OFR2 run on TiNbW2N4 (space group Amm2) finished: DOS near E_F (about ±0.4 eV) = 0.282 states/eV per atom
DFT-LDA run on La3ScO (space group R-3m), S(O) center, 1-in-7 replacement finished: DOS near E_F (about ±0.4 eV) = 1.041 states/eV per atom
vdW-DF-cx run on Mg7Sc (space group I4/mmm), neutral Sc vacancy, 72-atom cell finished: DOS near E_F (about ±0.4 eV) = 0.563 states/eV per atom
GGA-PBEsol run on AlB2-type NbB2 (space group P6/mmm), Rh(Nb) center, 1-in-8 replacement finished: DOS near E_F (about ±0.4 eV) = 0.331 states/eV per atom
r2SCAN meta-GGA run on NbMo2ReS8 (space group Pmm2), As(S) center (next to 1 Mo and 2 Re), 1-in-16 replacement finished: DOS near E_F (about ±0.4 eV) = 0.272 states/eV per atom
r2SCAN meta-GGA run on ordered Mo1.5W1.5Si (space group R32) finished: DOS near E_F (about ±0.4 eV) = 0.434 states/eV per atom, G_VRH = 147.9 GPa, Young's modulus (Voigt–Reuss–Hill average) = 377.4 GPa, alloy formation enthalpy from the Pm-3n parent compounds Mo3Si and W3Si = -3.352 meV/atom, Poisson's ratio (Voigt–Reuss–Hill average) = 0.276, v_L (polycrystal) = 6.147 km s⁻¹
BEEF-vdW run on Y3AuZn2Al2Ga (space group Amm2) finished: DOS near E_F (about ±0.4 eV) = 0.515 states/eV per atom, alloy formation enthalpy from the P-62m parent compounds Y3AuZn2Al3 and Y3AuZn2Ga3 = -2.350 meV/atom
HSE12s run on Ti2V3Mo2 (space group C2/m) finished: DOS near E_F (about ±0.4 eV) = 1.000 states/eV per atom
BEEF-vdW run on Sr2Ir4InGe3 (space group P-4m2), V(Ir)^0 center (site 1 of 3), supercell of 30 atoms finished: DOS near E_F (about ±0.4 eV) = 0.482 states/eV per atom
r2SCAN meta-GGA run on CrNi2 (space group I4/mmm), Ni(Cr)^0 center, supercell of 27 atoms finished: DOS near E_F (about ±0.4 eV) = 1.170 states/eV per atom
mBEEF run on Sc2SbTe (space group R-3m) finished: DOS near E_F (about ±0.4 eV) = 0.532 states/eV per atom
BEEF-vdW run on Zr6CuBi2 (space group P31m) finished: DOS near E_F (about ±0.4 eV) = 0.872 states/eV per atom